CaCuIrLa [Amm2] | r2SCAN+SOC | density of electronic states g(E) within roughly 0.2 eV on either side of the Fermi level: 0.550 states/eV per atom | average Fermi velocity: 3.986 10⁵ m/s
Au₈SnZn₂(100) [C2/m], slab thickness = 14.1 Å | DFT (PBEsol) | density of electronic states g(E) within roughly 0.2 eV on either side of the Fermi level: 0.291 states/eV per atom
Al₂As₂GaP [Immm] | optB88-vdW | density of electronic states g(E) within roughly 0.2 eV on either side of the Fermi level: 0.420 states/eV per atom
Ga₃NbZr₄(101) [I4/mcm], slab thickness = 9.4 Å | DFT (PBEsol) | density of electronic states g(E) within roughly 0.2 eV on either side of the Fermi level: 1.066 states/eV per atom
Ir₃W [Pmmn] | BEEF-vdW | density of electronic states g(E) within roughly 0.2 eV on either side of the Fermi level: 0.625 states/eV per atom
CaZrP [P4/nmm] | mBEEF | density of electronic states g(E) within roughly 0.2 eV on either side of the Fermi level: 0.242 states/eV per atom
WO₂ (tungsten dioxide) [Fm3̄m] | OFR2 | density of electronic states g(E) within roughly 0.2 eV on either side of the Fermi level: 1.497 states/eV per atom | average Fermi velocity: 1.986 10⁵ m/s
Fe6Pt5Ni [Immm], (001) surface, 16.9 Å film | DFT (PBEsol) | density of electronic states g(E) within roughly 0.2 eV on either side of the Fermi level: 0.771 states/eV per atom | spin polarization around the Fermi energy: -41.44 % | maximum site-projected spin moment: 3.110 μB
Hf3RhPd2Al3, (10-10) film, about 12 Å thick (on the ordered crystal's own axes), with Ag for the outermost Pd | HSE06 hybrid DFT | density of electronic states g(E) within roughly 0.2 eV on either side of the Fermi level: 0.464 states/eV per atom
CaMgCu [P21/c], (010) surface, 8.5 Å film | HSE06 hybrid DFT | density of electronic states g(E) within roughly 0.2 eV on either side of the Fermi level: 0.505 states/eV per atom
GaLaRh(100) [P4/nmm], slab thickness = 4.3 Å | mBEEF | density of electronic states g(E) within roughly 0.2 eV on either side of the Fermi level: 0.983 states/eV per atom
PSc₃(010) [Pnma], slab thickness = 8.3 Å | DFT (PBEsol) | density of electronic states g(E) within roughly 0.2 eV on either side of the Fermi level: 1.168 states/eV per atom
Ni₅Pd(101̄0) [P6̄2m], slab thickness = 11.3 Å | r2SCAN meta-GGA | density of electronic states g(E) within roughly 0.2 eV on either side of the Fermi level: 1.370 states/eV per atom | spin polarization around the Fermi energy: -78.52 % | maximum site-projected spin moment: 0.939 μB
Au₄Ca₅Pd, (110)-oriented film, thickness of about 8 Å, with substitution of the outermost Au by Cu | r2SCAN meta-GGA | density of electronic states g(E) within roughly 0.2 eV on either side of the Fermi level: 0.538 states/eV per atom
Al₂Ir₂NiRu₃, (110)-oriented film, about 8 Å thick, orientation given in the ordered crystal's axes, with gallium in place of the outermost aluminum | TASK | density of electronic states g(E) within roughly 0.2 eV on either side of the Fermi level: 0.932 states/eV per atom
Au₂Zr(110) [I4/mmm], slab thickness = 7.5 Å | DFT (PBEsol) | density of electronic states g(E) within roughly 0.2 eV on either side of the Fermi level: 0.577 states/eV per atom
ScPd2AgGa2 [P-3m1] | DFT (PBEsol) | density of electronic states g(E) within roughly 0.2 eV on either side of the Fermi level: 0.423 states/eV per atom | shear modulus (VRH average): 40.88 GPa | Young's modulus (Voigt–Reuss–Hill average): 110.8 GPa | second-order elastic constant C11: 228.6 GPa | second-order elastic constant C12: 116.7 GPa | second-order elastic constant C13: 89.09 GPa
LaPdSi(112̄0) [P6₃/mmc], slab thickness = 8.4 Å | r2SCAN+rVV10+SOC | density of electronic states g(E) within roughly 0.2 eV on either side of the Fermi level: 0.944 states/eV per atom
CoGaY(101̄0) [P6̄2m], slab thickness = 11.9 Å | SOGGA | density of electronic states g(E) within roughly 0.2 eV on either side of the Fermi level: 0.888 states/eV per atom
SrRhCoSi2 [I-4m2] | v2-sregTM | density of electronic states g(E) within roughly 0.2 eV on either side of the Fermi level: 0.344 states/eV per atom
C₂MoTaV(112̄0) [R3m], slab thickness = 6.0 Å | DFT (PBEsol) | density of electronic states g(E) within roughly 0.2 eV on either side of the Fermi level: 0.766 states/eV per atom
CeGe₂Rh₂(100) [I4/mmm], slab thickness = 4.1 Å | HSE06 hybrid DFT | density of electronic states g(E) within roughly 0.2 eV on either side of the Fermi level: 0.581 states/eV per atom
Ta2Ge [I4/mcm], (101) surface, 10.0 Å film | HSE06 hybrid DFT | density of electronic states g(E) within roughly 0.2 eV on either side of the Fermi level: 0.531 states/eV per atom
Co₆CuTi₅(001) [Immm], slab thickness = 6.0 Å | HSE06 hybrid DFT | density of electronic states g(E) within roughly 0.2 eV on either side of the Fermi level: 0.595 states/eV per atom